Calculated properties

formula  symmetry  functional  density of states within about 0.4 eV of the Fermi level [states/eV per atom]
tetragonal TiPd14Sn  P4/mmm  r²SCAN+SOC  0.929